compound & space group & case & method & theoretical band gap [eV] & observed \\
\hline
Zr4CN3 & R-3m, rhombohedral & at 3 GPa & AM05 & 0.00 & - \\
R-Nb2O5 & C2/m & -2% uniaxial strain along [010] & evGW@r2SCAN & 4.56 & unstrained Nb2O5 (amorphous): band gap 3.4 eV \\